Computed values

Within r²SCAN+rVV10 with HSE06 band edges + a hydrogenic model with r²SCAN's band mass, Cl on Se's site in rock-salt PbSe (Fm-3m) (in the growth that favours it most, with chemical potentials relative to the elements of -2.19 eV for Cl and -1.33 eV for Se) (remark: not checked against measurements) is found to have a formation energy at the VBM for charge state 0 of 0.31 eV.